According to HSE12, Ge substituting for As (site 1 of 2) in Zn2Sn2NAs3 (C2) (1 in 12) has a calculated widest gap near the Fermi level of 0.316 eV, a calculated gap between filled and empty levels of 0.316 eV, a net spin moment of the cell of 1 μB and a largest spin moment on one atom of 0.270 μB.
At the SCAN+rVV10 level, the (100) surface of tetragonal UAsTe (P4/nmm) (4.1 Å thick film) shows a calculated band gap of 0.0 eV. Experimentally, bulk UAsTe (UGeTe type, I4/mmm) has a band gap of 0 eV (metallic, no gap).
According to r²SCAN+D3(BJ)-ATM, a neutral calcium self-interstitial in tetragonal Ca<sub>4</sub>Sb<sub>2</sub>S (I-42d) (relative to the pure elements, supercell of 28 atoms) has a formation energy of 3.3 eV.
At the r2SCAN level, monoclinic BaGaTaO<sub>5</sub> (C2/c) shows an electron effective mass of 0.72 electron masses.
According to r2SCAN, orthorhombic ordered In<sub>0.625</sub>Ga<sub>0.375</sub>As (Pmm2) has a calculated widest gap near the Fermi level of 0.209 eV and a calculated gap between filled and empty levels of 0.209 eV.
At the HISS+SOC level, the (010) surface of monoclinic PtPdTe<sub>2</sub>Se<sub>2</sub> (Pc) (6.5 Å thick film) shows a calculated smallest direct gap of 1.721 eV.
At the PBEsol level, the (110) surface of Co (Fm-3m) (3.7 Å film) shows a magnetic moment of 1.8 μB per atom.
According to PBEsol, a silicon dopant on a boron site (site 4 of 4) in trigonal AlB<sub>2</sub>P<sub>3</sub> (P3m1) (dopant: Si, 25%) has a density of states within about 0.4 eV of the Fermi level of 0.218 states/eV per atom.
At the r²SCAN+D3(BJ)-ATM level, a two-dimensional (2D) nanosheet of monoclinic ordered In<sub>0.625</sub>Ga<sub>0.375</sub>Te<sub>0.5</sub>Se<sub>0.5</sub> (Cm) (2-layer stack) shows a calculated smallest direct gap of 1.054 eV.
At the PBEsol+DMFT level, Fe8Pt7Sb (C2/m) (far pair) shows a largest lasting moment of a d shell in the paramagnet of 2.652 μB and a largest instantaneous moment of a d shell of 2.852 μB.
At the r²SCAN+rVV10 level, the (001) surface of C54 TiGe<sub>2</sub> (Fddd) (10.9 Å thick film) shows a work function of 4.2 eV.
At the LDA level, monoclinic Ta<sub>2</sub>NbW<sub>3</sub> (C2/m) shows a density of states within about 0.4 eV of the Fermi level of 0.711 states/eV per atom.